According to PBEsol, a BaY2O2(100) slab in No. 139 (7.9-Å-thick slab) has a calculated band gap Eg of 0.00 eV. According to HSE06, MgTiNi in P4/nmm has a calculated band gap Eg of 0.00 eV.